| Formula | Symmetry | Case | Method | Result |
|---|---|---|---|---|
| Ti2Sn3O10 | Cmm2, no. 35 | - | DFT-HSE06 | ν of the strongest IR band at the HSE06 level 351 1/cm; IR intensity of the strongest mode (HSE06) 3857 km/mol per formula unit; volume-normalised total infrared band strength at the HSE06 level 115.72 km/mol per Å³; HSE06 IR intensity ratio I_max/ΣI 20 %; HSE06 maximum zone-center phonon frequency without the non-analytical term correction 795 1/cm |
| RbSO2F | P21/m, no. 11 | element: F, hole: whole | HSE06, with a whole hole | first-inflection energy of the fluorine K absorption edge with the HSE06 hybrid functional 684.9 eV; HSE06 position of the first F K-edge XANES peak 685.3 eV; first-peak cross-section of the F K-edge XANES (HSE06) 0.63 Mb; HSE06 F K-edge XANES main peak position 685.3 eV |